DFT results

Tl2Ag2GeTe4 in Fmm2 / r2SCAN+rVV10 / magnetic moment 0.00 μB per atom
PtZn2Ga in P63/mmc / r²SCAN / magnetic moment 0.00 μB per atom